HSE predicts that interstitial H near the interface of nitrided SiO2 on 4H-SiC(11-20) (5.3 Å into the 4H-SiC from interface 2, bonded to 1 C + 1 Si at charge +1, bonded to 4 Si at charge -1) (remark: one site in one model; a metastable level; this method missed its lab check; includes rebonding) has a vertical level above valence band of 4H-SiC (charge 0 to +1) of -0.20 eV, a relaxation energy after the vertical transition (charge 0 to +1) of 2.62 eV and a mass-weighted displacement ΔQ between the charge states (+1/0) of 1.8 amu^½ Å.

HSE predicts that the H interstitial near the Al₂O₃/4H-SiC(0001) interface (4.9 Å into the amorphous Al2O3 from interface 1, the Si face, (0001), of 4H-SiC against Al2O3, bonded to 1 O at charge +1, bonded to 2 Al at charge -1) (remark: one site in one model; a metastable level; its depth differs with its charge; this method missed its lab check; includes rebonding) has a vertical level above valence band of 4H-SiC (charge 0 to -1) of 2.92 eV, a relaxation energy after the vertical transition (charge 0 to -1) of 2.73 eV and a mass-weighted displacement ΔQ between the charge states (0/-1) of 9.4 amu^½ Å.